Task: estimate the LAK result for L12 MgAg3 [Pm-3m] (remark: not checked against measurements).
Answer: resistivity–mean free path product, constant-λ approximation 8.62 ×10⁻¹⁶ Ω m²

Task: estimate the LAK result for Hg [P6/mmm] (r2SCAN structure) (remark: the lattice has imaginary phonons at 295 K in one or more functionals).
Answer: a-axis ρ₀λ figure of merit in the constant-mean-free-path approximation 32.6 ×10⁻¹⁶ Ω m², product of bulk resistivity and electron mean free path for current along c, with constant mean free path 50.3 ×10⁻¹⁶ Ω m² and resistivity times electron mean free path (same λ for all states, from the directional mean of the conductivity) 36.9 ×10⁻¹⁶ Ω m²

Task: estimate the r2SCAN + SOC result for hexagonal indium tantalum sulfide InTaS₂ [P-6m2, no. 187] (r2SCAN structure).
Answer: a-axis ρ₀λ figure of merit in the constant-mean-free-path approximation 17.7 ×10⁻¹⁶ Ω m², product of bulk resistivity and electron mean free path for current along c, with constant mean free path 37.6 ×10⁻¹⁶ Ω m² and resistivity times electron mean free path (same λ for all states, from the directional mean of the conductivity) 21.5 ×10⁻¹⁶ Ω m²

Task: estimate the HSE06 result for orthorhombic scandium iridium germanide ScIrGe [Pnma, no. 62] (r2SCAN structure, axes b < a < c) (remark: its Fermi surface is small, so slight doping could change this greatly).
Answer: a-axis ρ₀λ figure of merit in the constant-mean-free-path approximation 205 ×10⁻¹⁶ Ω m², resistivity–mean free path product for transport along b, constant-λ approximation 143 ×10⁻¹⁶ Ω m², product of bulk resistivity and electron mean free path for current along c, with constant mean free path 147 ×10⁻¹⁶ Ω m² and resistivity times electron mean free path (same λ for all states, from the directional mean of the conductivity) 161 ×10⁻¹⁶ Ω m²